{"compound": "wurtzite-structure AlN containing 12.5 at.% strontium and 12.5 at.% silicon relative to total cations", "system": "zero stress, one Al36Sr6Si6N48 special quasirandom structure (SQS), single-domain", "method": "DFT (r2SCAN)", "remark": "the same calculation in r2SCAN+rVV10 missed its lab check", "33 component of the piezoelectric strain tensor d [pm/V]": 4.3, "31 component of the piezoelectric strain tensor d [pm/V]": -1.9, "15 component of the piezoelectric strain tensor d [pm/V]": -3.8, "d33,f with in-plane substrate clamping, along c [pm/V]": 3.13}
{"compound": "beta-silicon nitride", "system": "hydrogen atom occupying a nitrogen lattice site (H_N), neutral defect at the 2c nitrogen position on the 3-fold axis, hydrogen off-site after relaxation, direction-averaged", "method": "PBEsol (partly with r2SCAN force constants) + T-matrix and Boltzmann transport", "remark": "the same calculation in r2SCAN missed its lab check; rough, as it's largely extrapolated to long waves; this method makes the pure crystal's conductivity far too high; rough, as an atom is too loosely held to be harmonic", "κ_L at 300 K with 1 × 10²¹ defects/cm³ [W m-1 K-1]": 19.9}
{"compound": "otherwise H-terminated GaN(0001)", "system": "reaction OH* + H* → O* + H2(g) (elimination from an adsorbed fragment; the group's H leaves with the other site's H) at two neighbouring top atoms (Ga-OH and Ga-H), θ_H = 0.75 ML, cell area 1.05 nm²", "method": "ωB97M-V//r2SCAN+rVV10", "remark": "not checked against measurements; the surface rearranged as it relaxed", "ΔE_rxn (separated products) [eV]": 1.40, "ΔE(ads. products), pre-desorption reaction energy [eV]": 1.26, "energy required to desorb the gaseous product [eV]": 0.14}
{"compound": "gas-phase ion-pair formation e⁻ + SiF3(Me-amd) → SiF3⁻ + Me-amd⁺ (rearranged) + e⁻", "system": "Me-amd: N,N'-dimethylacetamidinato", "method": "ωB97M-V//ωB97X-D3(BJ)", "remark": "not checked against measurements", "thermochemical reaction threshold ΔE(0 K) [eV]": 10.43}